Calculated properties

crystal & space group & theory & result \\
\hline
monoclinic Sn$_{2}$SiTe$_{3}$S & Cm & HSE & average distance from Te to the nearest atom 2.506 Å \\
monoclinic Ga$_{2}$Te$_{5}$ & C2/m & r2SCAN+D3(BJ) & average distance from Te to the nearest atom 2.702 Å \\
Ag2SSeTe & Cm, #8 & r²SCAN & average distance from Te to the nearest atom 2.500 Å; average distance from Se to the nearest atom 2.402 Å \\